Computed values

Al7InN8 (Cm), Ba(In), an ordered alloy / HSE06 hybrid DFT (remark: not checked against measurements) / lowest stable defect charge state: -1 e
Mg3CdTe4 (P-43m), interstitial P, an ordered alloy / r2SCAN+rVV10 with HSE06 band edges (remark: a lower state may be missing) / lowest stable defect charge state: -1 e
luzonite Ga3AlAs4 (P-43m), interstitial Ag, an ordered alloy / HSE06 hybrid DFT (remark: a lower state may be missing; the guest may have taken a host atom's site; this method missed its lab check) / lowest stable defect charge state: -1 e
bixbyite La2O3, In(La), on the 8a site with 6 O neighbours at a mean 2.45 Å / HSE06 hybrid DFT / lowest stable defect charge state: -2 e
AlGaSb2 (P-4m2), As(Ga), an ordered alloy / r2SCAN+rVV10 with HSE06 band edges / lowest stable defect charge state: 0.00 e
α-GeSe (Pnma), Cd(Ge) / HSE06 hybrid DFT (remark: a charge may not be stable) / lowest stable defect charge state: -2 e
Ge4SeS3 (P-1), Si(S), an ordered alloy, on the 2i site with 3 Ge neighbours at a mean 2.44 Å / r2SCAN+rVV10 with HSE06 band edges (remark: a further charge may be stable) / lowest stable defect charge state: -2 e
Al7ScN8 (Cm), W(i), an ordered alloy / HSE06 hybrid DFT (remark: a lower state may be missing; a further charge may be stable; this method missed its lab check) / lowest stable defect charge state: -2 e
Zn7MgSe8 (F-43m), Pt(Mg), an ordered alloy / DD-RSH-CAM (remark: a charge may not be stable) / lowest stable defect charge state: -2 e
YAG (Al5Y3O12), Fe(i) / r2SCAN with HSE06 band edges (remark: a lower state may be missing) / lowest stable defect charge state: -1 e
Al7BN8 (Cm), Ru(i), an ordered alloy / DD-RSH-CAM (remark: a lower state may be missing; the carriers may be the host's own; a charge may not be stable; this method missed its lab check) / lowest stable defect charge state: -2 e
ZrHfO4 (P-1), Er(Zr), an ordered alloy / HSE06 hybrid DFT (remark: a further charge may be stable; not checked against measurements) / lowest stable defect charge state: -1 e